Computed values

| compound | space group | case | functional | remark | result |
|---|---|---|---|---|---|
| CoSi2 | Fm-3m | In migration by the vacancy mechanism, on Si's site, paired with a vacancy of Si | RPBE on r2SCAN geometries | not checked against measurements; activation energies built on it missed their lab check | Em in the (1-11) plane 1.53 eV; upper bound on the migration barrier for three-dimensional diffusion 1.53 eV; peak energy of the highest impurity–vacancy exchange step, measured from the most strongly bound impurity–vacancy pair 1.57 eV |
| the reaction Hf(CH3O)(MeCp)2(CH3)* + H* → Hf(CH3O)(MeCp)(CH3)* + MeCpH* on Si-terminated HfSi(210) (axes b < c < a) | - | MeCpH: 1-methylcyclopentadiene | RPBE//rev-vdW-DF2 | this method puts whole depositions too far uphill | reaction energy with each species adsorbed separately -0.39 eV |
| CH3CH(CH2)NH2_ads → CH2CH(CH2)NH2_ads + H_ads on aluminum-terminated NiAl(100) | - | - | optB88-vdW//rev-vdW-DF2 | the same calculation in rev-vdW-DF2 missed its lab check | transition-state energy relative to the adsorbed reactant 1.44 eV |
| ionization equilibrium [Sr(HSO4)(H2O)7]⁺ ⇌ H⁺ + [Sr(SO4)(H2O)7] in aqueous media | - | ligand, in any protonation state: sulfate | ωB97M-V/C-PCM//B3LYP-D4 with no outer waters and a literature proton hydration energy | the same calculation in ωB97M-V/SMD missed its lab check | pKa value at 25 °C 0.5 |
| I-covered 4H-SiC(11-20) (bare starting surface, 7.5 I nm⁻²) | - | reaction I(g) → I(surface), 1.07 nm² slab cell | rev-vdW-DF2//r2SCAN+rVV10 | r2SCAN+rVV10 missed its lab check on metals | mean differential reaction energy over the range from zero to this coverage -2.24 eV |
| bare Ir(111) | - | C atom (bonded to N and 3 C; one of 2 alike) of intact adsorbed W(NtBu)2(NMe2)2, coverage 0.63 per nm² | PBEsol ΔSCF on r2SCAN+rVV10 geometries | its lab check passed, but had no case like this; a charge-transfer final state, so the main line may lie higher | C 1s BE (vs. EF, one-point calibration to experiment) 286.22 eV |
| β-Ga2O3 | C2/m | S-for-O substitution neighboring a Zn-for-Ga substitution, charge 0, spin 1/2, on the Ga site with 4 O at a mean 1.84 Å and the O site with 3 Ga at a mean 1.91 Å, about Cs symmetry, nucleus: O with 2 Ga at 1.81 to 1.87 Å and 1 Zn at 1.87 Å, 3.02 Å from the atom with the most spin, mean of 2 alike | r2SCAN on HSE06 geometries | this charge is never the stable one | nuclear quadrupole coupling constant of ¹⁷O 5.76 MHz; ∫(ρ↑ − ρ↓) dV over the atom's Voronoi cell 0.048 electrons |
| Si at the Σ11 (332)[1-10] symmetric tilt grain boundary in fcc Cu | - | one solute atom per 1.20 nm² | DFT (r2SCAN) | this method missed its lab check | min E_seg vs. substitutional solute in bulk Cu (E_seg < 0: segregation favored) -0.21 eV |